magnesium monosulfide (MgS) in Pmmn, substitutional Au impurity at the Mg site (Au_Mg) (site 2 of 2), 1 in 24 | PET-OMat-S (machine-learned potential) | substitutional energy 3.32 eV
Cu3Sr2O5 in Cmmm, substitutional In impurity at the Cu site (In_Cu) (site 1 of 2), 1 in 12 | r2SCAN+D4 | substitutional energy -0.90 eV
InNb4C2Se in P-6m2, (11-20) surface, 6.5 Å film | r2SCAN | vacuum work function 3.88 eV
GaInSSe in R3m, substitutional Co impurity at the In site (Co_In) (next to 1 Ga and 3 S), 25% Co | HSE06+D3(BJ) | computed maximum gap around the Fermi energy 0.543 eV | computed occupied-unoccupied gap 0.543 eV | net μ_spin per cell 2 μB | max. atomic spin moment m_s 2.060 μB
Ga5PtSc3 in P-62m, neutral Pt antisite on the Sc site (Pt_Sc), 27-atom cell | r2SCAN+SOC | DOS near E_F (about ±0.4 eV) 0.347 states/eV per atom
InPtMg2Sr in I4mm, (100) surface, 8.7 Å film | HSE06 | vacuum work function 3.32 eV
Sr3Cu2Fe2As4 in P-3m1, neutral Cu vacancy, 33-atom cell, from the pure elements | MACE-MPA-0 (machine-learned potential) | formation enthalpy 0.58 eV
Ca4Pd3AuAl4Ge4 in R3m | PBEsol (remark: doubtful) | ΔH_mix relative to CaPdAlGe (R3m) and CaAuAlGe (R3m) -8.539 meV atom⁻¹
Ga8PAs6Sb in Pm, substitutional Se impurity at the As site (Se_As) (site 6 of 6), 1 in 12 | HSE06 (remark: doubtful) | computed maximum gap around the Fermi energy 0.533 eV
ZnIr3Fe2 in P4/mmm, (110) surface, 3.8 Å film | HSE06 | computed bandgap 0.00 eV
HfSHBr, substitutional Ta impurity at the Hf site (Ta_Hf) in a sheet, 1 in 9 | r2SCAN (remark: doubtful) | vacuum work function 4.92 eV
vanadium(IV) selenide (VSe2) in P63/mmc, nanosheet, 4 layers | HSE06+D3(BJ) | DOS near E_F (about ±0.2 eV) 0.117 states/eV per atom | spin polarization near E_F 66.04 % | max. atomic spin moment m_s 1.363 μB